Simulation summary

Compound	Space group	Method	Calculated E_gap [eV]
Rb3MoBr6	R-3c	HSE06	3.7
Tl4Pb3Se3S2	R-3m	HSE06	0.2
CsNaCdTe2	I-4m2	HSEsol	1.9
thallous oxide (Tl2O)	R-3m	HSE06	1.0
K3P	P63cm	LAK	0.8
NaMnF4	P21/c	r2SCAN	1.5
NaMgSb	P4/nmm	HSE06	1.6
Cs2TaSbO6	Imma	HSE06	3.9